{"compound": "scandium aluminum nitride (Sc2AlN3)", "space_group": "I4/mmm, #139", "method": "DFT-PBEsol", "computed band gap [eV]": 0.17}